According to r²SCAN+rVV10, As-for-B substitution in a suspended h-BN monolayer has a lowest-energy charge state for a mid-gap Fermi level of 0.00 e.
At the HSE06 hybrid DFT level, hafnium ad-atom on a single freestanding sheet of 2H-phase WSe2 shows a lowest-energy charge state for a mid-gap Fermi level of 1 e, a maximum stable charge state of 1 e and a lowest accessible stable charge state q of 0.00 e.
According to r²SCAN+rVV10, Si_Mo in free-standing monolayer 2H-MoS2 has a lowest-energy charge state for a mid-gap Fermi level of 0.00 e.
According to r²SCAN+rVV10, aluminum ad-atom on a single freestanding sheet of 2H-phase MoTe2 has a lowest-energy charge state for a mid-gap Fermi level of 1 e.